DFT results

| compound | space group | functional | static birefringence Δn (IPA) | static refractive index in the independent-particle approximation |
|---|---|---|---|---|
| CsNbMoO6 | Ima2, no. 46 | r2SCAN with independent particles and HSE06's gap, at long wavelengths | 0.149 | 2.14 |